Simulation summary

Q: What does HSE06 give for Na2MgBr2Cl2 (I4/mmm)?
A: The calculated direct gap Eg,dir is 5.169 eV and the reciprocal of the direction-averaged inverse hole effective mass is 1.404 m0.

Q: What does PET-MAD-S 1.6 (machine-learned potential) give for orthorhombic Al1 As4 Ga6 N3 (Imm2)?
A: The E_f is -0.3 eV atom⁻¹.

Q: What does HSE06 give for RuNiAl2 (P4/mmm)?
A: The bulk elastic modulus is 193 GPa.

Task: estimate the evGW@r²SCAN result for monoclinic Bi2 S1 Se2 (C2/m).
Answer: calculated bandgap energy 0.9 eV

Q: What does rVV10 give for monoclinic C6H9N3S2 (P21) (remark: doubtful: the cell isn't fully relaxed)?
A: The calculated direct gap Eg,dir is 1.711 eV.

Task: estimate the PBEsol result for Lu3S4 (I-43d).
Answer: mean atomic volume 18 Å^3/atom

Task: estimate the TM result for triclinic Au1 Bi1 S1 (P1) (remark: doubtful: it includes the strain energy of another functional's geometry).
Answer: E_f 0.1 eV atom⁻¹

Q: What does HSEsol give for rhombohedral Be2 Cd3 Se2 Te3 (R3m)?
A: The calculated bandgap energy is 1.3 eV.